DFT results

DD-PBE0 on HSE06 geometries run on w-aluminum nitride, Pt atom occupying an Al lattice site, charge +1, spin 1, about C3v symmetry, nucleus: Pt with 4 N at 2.03 to 2.05 Å, part of the defect and with the most spin (remark: transition-metal guests' couplings missed their lab check; the orbital term is left out, and may be large) finished: axial ¹⁹⁵Pt hyperfine coupling b (A∥ = a + 2b) = -238 MHz
DD-PBE0 on HSE06 geometries run on cubic C (carbon) (Fd-3m), substitutional Zr, charge +1, spin 1/2, about Cs symmetry, nucleus: C with 4 C at 1.49 to 1.58 Å and 1 Zr at 2.54 Å, 1.49 Å from the atom with the most spin, mean of 2 alike finished: isotropic ¹³C hyperfine coupling a = -5.14 MHz, axial ¹³C hyperfine coupling b (A∥ = a + 2b) = 3.09 MHz, net spin on the atom (in its Voronoi cell) = 0.017 electrons
LAK ΔSCF on r2SCAN geometries run on amorphous In-Ga-Zn oxide (In:Ga:Zn = 2:1:2), In atom (with a share of the trapped electrons; neighbours O at 2.20, 2.21, 2.28, 2.36 and 2.38 Å; nearest metal In at 2.85 Å; 2.12 Å from the defect) at an O vacancy holding one H (charge -1; as H on metal; the missing O was bonded to 2 In and 2 Zn; nearest metals In at 2.0 Å, Zn at 2.0 Å, In at 2.1 Å, Zn at 2.3 Å and Ga at 3.4 Å) (remark: not checked against measurements; a learned potential made the glass; it may ionize in a larger cell; metals trap two of the electrons, and in HSE06 such forms are almost never as stable as charge +1; without the cell's charged background, about 0.2 eV higher per unit of positive charge) finished: core-level In 3d binding-energy shift (relative to its element's mean in the defect-free film) = -0.36 eV
rev-vdW-DF2 run on hydroxylated (101) face of α-cristobalite SiO₂ with 4.9 OH nm⁻² present as single silanols, band of the O-H stretch of weakly hydrogen-bonded OH bonded to Si (the higher in wavenumber of 2 such; 3 modes per cell) at the reacting site before the step O-H* + MoCl5 → O-MoCl4* + HCl, 1.6 nm² supercell (remark: such values missed their lab check in r2SCAN+rVV10) finished: harmonic wavenumber (intensity-weighted mean) = 3622 cm-1